We ran r²SCAN+rVV10 on the reaction AlMe3 → AlMe2* + Me* (AlMe3 = trimethylaluminium) at a full inhibitor layer of butanethiol (bound by BuSH → C4H9S* + ½ H2; 5.7 per nm²) on clean ruthenium (0001) surface (1.57 nm² cell) (remark: the inhibitors move aside, over an unknown barrier) and found that its length of the reacting Al–C bond in the transition-state structure is 2.53 Å, its length of the reacting Al–Ru bond in the transition-state structure is 2.49 Å and its length of the reacting C–Ru bond in the transition-state structure is 2.17 Å.
We ran r²SCAN+rVV10 on the reaction AlMe2(OiPr) → AlC4H10O* + CH3* (AlMe2(OiPr) = isopropoxodimethylaluminium) at a full inhibitor layer of aniline (bound by aniline → C6H6N* + ½ H2; 2.0 per nm²) on clean tungsten (110) surface (1.48 nm² cell) and found that its length of the reacting Al–C bond in the transition-state structure is 2.18 Å, its length of the reacting Al–W bond in the transition-state structure is 2.68 Å and its length of the reacting C–W bond in the transition-state structure is 2.50 Å.